At the r2SCAN level, Sr₆CaBi₂F₁₀ (space group Cmmm) shows a minimum plasma energy over polarizations of 0.00 eV, a ratio of the second-largest to the largest principal plasma energy of 1, an integrated solar absorptance A_sol of an optically flat surface of 50 %, a visible light transmittance of a film 10 nm thick of 99 %, a −ε′/ε″ (633 nm) of 0.00 and a reflectivity R(λ = 633 nm) of 61 %.

At the r2SCAN level, Al3Zr10N16 (space group R-3m) shows a minimum plasma energy over polarizations of 1.76 eV, a ratio of the second-largest to the largest principal plasma energy of 1, an integrated solar absorptance A_sol of an optically flat surface of 72 %, a visible light transmittance of a film 200 nm thick of 4 %, a −ε′/ε″ (555 nm) of 0.00 and a reflectivity R(λ = 555 nm) of 25 %.

At the r2SCAN+rVV10 level, In₂SnSe₃ (space group P3̄m1) shows a minimum plasma energy over polarizations of 3.78 eV, a ratio of the second-largest to the largest principal plasma energy of 0.98, an integrated solar absorptance A_sol of an optically flat surface of 47 %, a visible light transmittance of a film 10 nm thick of 30 %, a −ε′/ε″ (633 nm) of 0.00 and a reflectivity R(λ = 633 nm) of 34 %.

According to r2SCAN, Ca6Ta7N14 (space group R-3) has a minimum plasma energy over polarizations of 2.73 eV, a ratio of the second-largest to the largest principal plasma energy of 1, an integrated solar absorptance A_sol of an optically flat surface of 57 %, a visible light transmittance of a film 200 nm thick of 10 %, a −ε′/ε″ (555 nm) of 0.00 and a reflectivity R(λ = 555 nm) of 21 %.

At the r2SCAN level, Cs8Te (space group I4/m) shows a minimum plasma energy over polarizations of 1.60 eV, a ratio of the second-largest to the largest principal plasma energy of 0.58, an integrated solar absorptance A_sol of an optically flat surface of 58 %, a visible light transmittance of a film 200 nm thick of 18 %, a −ε′/ε″ (555 nm) of 0.00 and a reflectivity R(λ = 555 nm) of 6 %.

At the r2SCAN+rVV10 level, SnBi₃Sb₆ (space group R3m) (wavelength: 633, thickness: 10) shows a minimum plasma energy over polarizations of 2.63 eV, a ratio of the second-largest to the largest principal plasma energy of 1, a reflectivity R(λ = 633 nm) of 71 %, a −ε′/ε″ (633 nm) of 0.16, a CIELAB lightness of 90 and an a* of -2.

According to PBEsol, Sc₇O₂N₅ (space group C2/m) (wavelength: 633, thickness: 10) has a minimum plasma energy over polarizations of 4.54 eV, a ratio of the second-largest to the largest principal plasma energy of 0.94, an optical transmission window width above the lowest-energy plasmon of 0.78 eV, a reflectivity R(λ = 633 nm) of 4 %, a −ε′/ε″ (633 nm) of 0.00 and a CIELAB lightness of 33.

According to r2SCAN, Ba₇Bi₆InO₂₁ (space group R3̄) has a minimum plasma energy over polarizations of 2.41 eV, a ratio of the second-largest to the largest principal plasma energy of 1, an integrated solar absorptance A_sol of an optically flat surface of 62 %, a visible light transmittance of a film 10 nm thick of 90 %, a −ε′/ε″ (633 nm) of 0.00 and a reflectivity R(λ = 633 nm) of 3 %.